Simulation summary

When PtNiCu6 (C2/m) is calculated with MACE-MPA-0 (machine-learned potential) (remark: without LO-TO splitting), the highest zone-center phonon is 230 cm⁻¹.
When Sc4Pd5Ag (P4/mmm) is calculated with PET-OMat-S (machine-learned potential) (remark: without LO-TO splitting), the highest zone-center phonon is 255 cm⁻¹.
When FePt2Ni (I-4m2) is calculated with EAM (force field) (remark: without LO-TO splitting), the highest zone-center phonon is 229 cm⁻¹.
When Pt5Ag6 (C2/m) is calculated with EAM (force field) (remark: without LO-TO splitting), the highest zone-center phonon is 199 cm⁻¹.
When HfPdCuGa (F-43m) is calculated with DFT (PBEsol) (remark: without LO-TO splitting), the highest zone-center phonon is 165 cm⁻¹.
When MnFe2F8 (I-42m) is calculated with DFT (PBEsol) (remark: not the ground state; without LO-TO splitting), the highest zone-center phonon is 459 cm⁻¹.
We ran PET-OMat-S (machine-learned potential) on Rb2PdCl3I (Amm2) (remark: without LO-TO splitting) and found that its highest zone-center phonon is 306 cm⁻¹.
When ordered Hf0.5Ti0.5Ag (P4mm) is calculated with PET-OMAD-S (machine-learned potential) (remark: without LO-TO splitting), the highest zone-center phonon is 250 cm⁻¹.